Computed values

We ran r2SCAN meta-GGA on Y substituting for Mo in MoAl5 (space group C2/c) (1 in 6) and found that its a-axis length is 8.592 Å, its b lattice parameter is 4.962 Å, its c is 9.289 Å, its doped-site bond distance d$_{avg}$, averaged over the 12 nearest neighbours is 2.894 Å and its relative change in volume per atom is 3.594 %.
When the neutral rhodium vacancy (VRh) in Mg$_{2}$RhAu (space group P4/mmm) (32-atom simulation cell) is calculated with r²SCAN+SOC, the electronic density of states near the Fermi level (within about 0.4 eV) is 0.289 states/eV per atom.
When tin-site gallium (GaSn) in Sc$_{5}$Sn$_{3}$ (space group P6$_{3}$/mcm) (site fraction 1/12) is calculated with DFT (PBEsol), the electronic density of states near the Fermi level (within about 0.4 eV) is 0.764 states/eV per atom.
We ran DFT-LDA on the (001) surface of TlFeBr3 (space group Pnma) (7.5 Å film) and found that its net spin moment is 0.80 μB/atom.
When ordered Hf$_{0.5}$Zr$_{0.5}$TiAs (space group Cmcm) is calculated with SCAN+rVV10, the V/N is 17.2 Å^3/atom.
When CsYSnCl$_{6}$ (space group P312) is calculated with DFT (PBEsol), the a-axis length is 7.175 Å, the c is 7.403 Å, the crystal density is 2.784 g/cm3, the mean nearest-neighbour distance is 2.742 Å and the shortest interatomic distance is 2.628 Å.
We ran WC on mercury-site silver (AgHg) in SrHgO$_{2}$ (space group R$\bar{3}$m) (site fraction 1/7) and found that its cell spin magnetic moment is 1 Bohr magnetons and its largest atomic spin magnetic moment is 0.303 Bohr magnetons.
We ran r2SCAN meta-GGA on the CuFe$_{2}$S$_{3}$(010) surface (space group Pnma) (film 9.6 angstroms in thickness) and found that its mean nearest-neighbour distance is 2.149 Å, its slab thickness between the outermost nuclei is 8.830 Å and its shortest interatomic distance is 2.113 Å.
When zinc-site gallium (GaZn) (site 1 of 5) in CdZn$_{5}$SSe$_{5}$ (space group P3m1) (site fraction 1/15) is calculated with DFT-LDA (remark: doubtful: it includes the strain energy of another functional's geometry), the ΔE$_{sub}$ is 1.30 eV.
We ran DFT (PBEsol) on the neutral cobalt vacancy (VCo) in Ca$_{3}$CoMnO$_{6}$ (space group R$\bar{3}$c) (44-atom host supercell, chemical potentials taken from the elemental phases) and found that its E$_{form}$ is 0.63 eV.
We ran HSE06 hybrid DFT on neutral silver on the rubidium site (AgRb) in Rb$_{2}$ScAgF$_{6}$ (space group Fm$\bar{3}$m) (30-atom host supercell, chemical potentials taken from the elemental phases) (remark: doubtful: it includes the strain energy of another functional's geometry) and found that its E$_{form}$ is 4.33 eV.
When the Sn$_{5}$Te$_{6}$(110) surface (space group C2/m) (film 18.6 angstroms in thickness) is calculated with HSEsol, the theoretical band gap E$_{g}$ is 0.00 eV.